Q: What does r2SCAN give for hexagonal Hg1 Sn1 Sr1 [P6_3mc] (under uniaxial strain of -1% in the [0001] direction)?
A: The calculated band gap is 0.00 eV.

Q: What does PBEsol give for monoclinic ordered Cs0.5Rb0.5AuIF2 [Cm] (remark: doubtful)?
A: The calculated band gap is 0.69 eV.